compound  case  theory  remark  result
an O vacancy with added H near the interface of amorphous HfO2 on amorphous In3GaZn2O8  0.1 Å into the amorphous HfO2 from interface 1  r2SCAN meta-GGA  one site in one model; one charge is only metastable; the passivant doesn't stay bonded at the defect; includes a wider rearrangement of the stack; the same calculation in HSE06 missed its lab check  transition level above valence band of amorphous In3GaZn2O8 (+3/+2) 4.29 eV
near-interface oxygen vacancy in a-Al2O3/a-In3GaZn2O8  1.1 Å into the amorphous In3GaZn2O8 from interface 1, at a site bonded to 1 Ga + 1 In + 1 Zn  r2SCAN meta-GGA  one site in one model; one charge is only metastable; the glass itself may hold the carrier; includes a wider rearrangement of the stack; not converged with the cell's size; a lower structure may be missing; the same calculation in HSE06 missed its lab check  transition level above valence band of amorphous In3GaZn2O8 (+2/0) 2.03 eV